{"formula": "gas-phase reaction GeH3(OiPr) → GeH2 + iPrOH", "xc": "ωB97M(2)//PBE0-D3(BJ)", "remark": "not checked against measurements", "Δ‡H at 298 K (one step) [kJ mol⁻¹]": 234.7}
{"formula": "ligand-exchange pathway from SiH₂Cl₂ + SiH₂I₂ to SiHCl₂I + SiH₃I in the gas phase", "xc": "PBE0-D3(BJ)//ωB97X-D3(BJ)", "remark": "not checked against measurements", "singlet TS enthalpy relative to isolated reactants (T = 298 K) [kJ mol⁻¹]": 152.6}
{"formula": "gas-phase reaction AlHMe2 → AlMe + CH4", "xc": "r2SCAN-D4//PBE0-D3(BJ)", "remark": "not checked against measurements", "Δ‡H at 298 K (one step) [kJ mol⁻¹]": 287.7}
{"formula": "gas-phase reaction of Al(CH₃)₃ with CH₃CH(CH₃)OH to form Al(CH₃CH(CH₃)O)(CH₃)₂ by proton transfer and CH₄ elimination", "xc": "ωB97M-V//ωB97X-D3(BJ)", "remark": "this method missed its lab check on activation energies", "singlet TS enthalpy relative to isolated reactants (T = 298 K) [kJ mol⁻¹]": -24.5}
{"formula": "the gas-phase reaction Si3H8 → Si(SiH3)2 + H2", "xc": "r2SCAN-D4//PBE0-D3(BJ)", "remark": "the same calculation in ωB97M-V missed its lab check; the saddle lies below the separated products", "Δ‡H at 298 K (one step) [kJ mol⁻¹]": 188.6}
{"formula": "silylation channel of the gas-phase MoCl₄ + SiH₂Cl₂ reaction leading to Mo(SiHCl₂)Cl₃ + HCl", "xc": "PW6B95-D3(BJ)//ωB97X-D3(BJ) (ωB97X-V for some structures)", "remark": "not checked against measurements", "activation enthalpy at 298 K relative to the separated reactants on the triplet surface [kJ mol⁻¹]": 135.6}
{"formula": "the gas-phase ligand exchange SiBr4 + SiH2Cl2 → SiBr3Cl + SiH2BrCl", "xc": "r2SCAN-D4//ωB97X-D3(BJ)", "remark": "not checked against measurements", "singlet TS enthalpy relative to isolated reactants (T = 298 K) [kJ mol⁻¹]": 179.1}
{"formula": "the gas-phase reaction Zr(NEtMe)(OMe)3 → Zr(NHMe)(OMe)3 + C2H4", "xc": "r2SCAN-D4//PBE0-D3(BJ)", "remark": "not checked against measurements", "Δ‡H at 298 K (one step) [kJ mol⁻¹]": 267.8}
{"formula": "gas-phase reaction HfCpCl3 + Si(OH)2(OSiH3)2 → Hf(OSi(OH)(OSiH3)2)Cl3 + CpH", "case": "second reactant: a molecular model of a geminal silanol; surface modeled: silica", "xc": "PW6B95-D3(BJ)//ωB97X-D3(BJ)", "remark": "not checked against measurements; another of the model's groups binds in the highest saddle, which may lie too low; part of the path wasn't followed, so the barrier may be higher", "singlet TS enthalpy relative to isolated reactants (T = 298 K) [kJ mol⁻¹]": 38.8}
{"formula": "gas-phase reaction ZrEt(NMe2)3 → ZrH(NMe2)3 + C2H4", "xc": "ωB97M(2)//PBE0-D3(BJ)", "remark": "not checked against measurements", "Δ‡H at 298 K (one step) [kJ mol⁻¹]": 137.9}
{"formula": "gas-phase reaction Hf(MeCp)2(CH3)2 + cyclo[NHSiH2NHSiH2] → Hf(cyclo[NSiH2NHSiH2])(MeCp)(CH3)2 + MeCpH", "case": "second reactant: a molecular model of a silazane ring of two Si; surface modeled: silicon nitride; MeCpH: 1-methylcyclopentadiene", "xc": "PW6B95-D3(BJ)//ωB97X-D3(BJ)", "remark": "not checked against measurements; a structure keeps a stray imaginary mode", "singlet TS enthalpy relative to isolated reactants (T = 298 K) [kJ mol⁻¹]": 121.4}
{"formula": "gas-phase protolysis IrCp(CO)2 + HI → IrI(CO)2 + CpH", "xc": "PBE0-D3(BJ)//ωB97X-D3(BJ)", "remark": "the same calculation in ωB97M-V missed its lab check on activation energies", "singlet TS enthalpy relative to isolated reactants (T = 298 K) [kJ mol⁻¹]": 93.5}
{"formula": "gas-phase reaction Se(nPr)2 → SeH(nPr) + propene", "xc": "ωB97M(2)//PBE0-D3(BJ)", "remark": "not checked against measurements", "Δ‡H at 298 K (one step) [kJ mol⁻¹]": 288.5}
{"formula": "gas-phase reaction SiEt(NMe2)3 → SiH(NMe2)3 + C2H4", "xc": "r2SCAN-D4//PBE0-D3(BJ)", "remark": "not checked against measurements", "Δ‡H at 298 K (one step) [kJ mol⁻¹]": 340.7}
{"formula": "gas-phase conversion of SiH₂Cl₂ to SiHCl₂NHN(CH₃)₂ via protonolysis by (CH₃)₂NNH₂ with release of H₂", "xc": "CCSD(T)//ωB97X-D3(BJ)", "remark": "the same calculation in ωB97M-V missed its lab check on activation energies", "singlet TS enthalpy relative to isolated reactants (T = 298 K) [kJ mol⁻¹]": 145.7}
{"formula": "gas-phase reaction Sb(NHtBu)3 → Sb(NH2)(NHtBu)2 + Me2C=CH2", "xc": "ωB97M(2)//PBE0-D3(BJ)", "remark": "not checked against measurements", "Δ‡H at 298 K (one step) [kJ mol⁻¹]": 275.0}